First-principles data

r2SCAN predicts that substitutional nitrogen on the oxygen site (4-fold site) in cubic Zr3TiO8 in P-43m, no. 215 (6.25% N substitution) has a calculated widest gap in the density of states around EF of 3.121 eV and a calculated E_gap (HOMO-LUMO) of 0.000 eV.

HSE06 predicts that substitutional niobium on the titanium site in tetragonal Ti2Pd2GaSb in I-42d, no. 122 (25% Nb substitution) has a calculated widest gap in the density of states around EF of 0.744 eV and a calculated E_gap (HOMO-LUMO) of 0.000 eV.

SCAN gives substitutional silver on the copper site in tetragonal Be2CuGaSe4 in I-42m, no. 121 (1 in every 4 substituted) a calculated widest gap in the density of states around EF of 1.926 eV and a calculated E_gap (HOMO-LUMO) of 1.926 eV.

HSE06 predicts that substitutional lutetium on the barium site in rhombohedral Ba2LaRuO6 in R-3, no. 148 (1 in every 6 substituted) (remark: not the ground state; doubtful) has a calculated widest gap in the density of states around EF of 1.289 eV.

HISS predicts that neutral antisite gallium on the indium sublattice (site 5 of 5) in triclinic In5Ga2As7 in P1, no. 1 (supercell of 28 atoms) has a calculated widest gap in the density of states around EF of 0.799 eV and a calculated E_gap (HOMO-LUMO) of 0.799 eV.

HSE06 gives substitutional chlorine on the sulfur site (7-fold site) in orthorhombic Na2PtS2 in Cmc21, no. 36 (1 in every 12 substituted) (remark: doubtful: a hybrid seldom loses a moment, so this one has probably kept a false state from its start) a calculated widest gap in the density of states around EF of 1.709 eV, a calculated E_gap (HOMO-LUMO) of 0.000 eV, a M_tot per cell of 0.000 Bohr magnetons and a max. atomic spin moment ms of 0.000 Bohr magnetons.

HSE06 gives Ba substituting for Cs (18-fold site) in Cs6Fe2O5 in Cm (1 in 12) a calculated widest gap in the density of states around EF of 2.582 eV and a calculated E_gap (HOMO-LUMO) of 0.000 eV.

LDA (VWN) gives substitutional phosphorus on the tellurium site in rhombohedral La2TeH4 in R-3m, no. 166 (25% P substitution) a calculated widest gap in the density of states around EF of 1.498 eV and a calculated E_gap (HOMO-LUMO) of 0.000 eV.